Calculated properties

When Fe2RhAu(100) surface in I4/mmm (3.8 Å film) is calculated with MS-B86bl, the density of states within about 0.2 eV of the Fermi level is 0.817 states/eV per atom, the spin polarisation near the Fermi level is -43.47 % and the largest spin moment on one atom is 3.174 μB.

We ran r2SCAN on AuAgIn(110) surface in I4mm (9.0 Å film) (remark: doubtful) and found that its density of states within about 0.2 eV of the Fermi level is 0.266 states/eV per atom.

We ran PBEsol on the (010) surface of TaNbW6 in Imm2 (6.7 Å film) and found that its density of states within about 0.2 eV of the Fermi level is 0.960 states/eV per atom.

When Sc6Te2Se in C2/m is calculated with PBEsol, the density of states within about 0.2 eV of the Fermi level is 0.789 states/eV per atom, the shear modulus (Hill average) is 42.35 GPa, the Young's modulus (Hill average) is 107.2 GPa, the Poisson's ratio (Hill average) is 0.266, the longitudinal speed of sound in a polycrystal is 5.118 km/s and the transverse speed of sound in a polycrystal is 2.889 km/s.